| crystal | space group | theory | formation energy from the elements [eV atom⁻¹] |
|---|---|---|---|
| monoclinic Ni5O6 | Cm | r2SCAN+U+rVV10 | -1.05 |
| Lu2ReAl3 | P63/mmc | DFT-r2SCAN | -0.52 |
| tetragonal Sc10Zr5Ru10Ag9Si | I4 | DFT-PBEsol | -0.50 |
| monoclinic MnTa3O6 | C2/m | DFT-r2SCAN | -2.58 |